DFT results

Compound & Symmetry & Functional & Result & lab value \\
\hline
BaAg$_2$SiTe$_4$ & I$\bar{4}$2m & r2SCAN+rVV10 & density 5.88 g/cm³; energy above competing phases 16 meV/atom; cohesive energy 3.54 eV/atom & - \\
Zn$_2$Ru$_5$Te$_{12}$ & Pmn2$_1$ & r2SCAN+rVV10 & density 7.95 g/cm³; energy above competing phases 46 meV/atom; cohesive energy 3.91 eV/atom & - \\
LaAgZnTeO$_6$ & P2$_1$ & r2SCAN meta-GGA & density 7.18 g/cm³; energy above competing phases 38 meV/atom; cohesive energy 4.55 eV/atom & - \\
CdI2-type SnSe$_2$ & - & vdW-DF-cx & density 5.96 g/cm³; energy above competing phases -24 meV/atom & density 6.01 g/cm³ (trigonal) \\
Ta$_7$W & Im$\bar{3}$m & r2SCAN meta-GGA & density 17.03 g/cm³; energy above competing phases 22 meV/atom; cohesive energy 7.97 eV/atom; states at Fermi level 1.11 per eV per atom & - \\
Y4NiRh2Pd & R-3m & DFT (PBEsol) & density 7.73 g/cm³; energy above competing phases 26 meV/atom; states at Fermi level 0.56 per eV per atom & - \\
MgNbO$_3$ & R$\bar{3}$ & r2SCAN meta-GGA & density 4.96 g/cm³; energy above competing phases 100 meV/atom; cohesive energy 6.15 eV/atom & - \\
Ni$_5$Cu$_2$Be$_5$Zn$_2$ & P4mm & r2SCAN meta-GGA & density 7.26 g/cm³; energy above competing phases 10 meV/atom; cohesive energy 4.13 eV/atom; states at Fermi level 0.38 per eV per atom & - \\